DFT results

| crystal | system | functional | peak thermoelectric power factor per relaxation time at 300 K [×10¹⁰ W/(m K² s)] | peak thermoelectric power factor per relaxation time at 600 K [×10¹⁰ W/(m K² s)] | peak thermoelectric power factor per relaxation time at 900 K [×10¹⁰ W/(m K² s)] |
|---|---|---|---|---|---|
| hexagonal WSi2 | hole-type charge carriers | HSE06+SOC | 9.0 | 33 | 63 |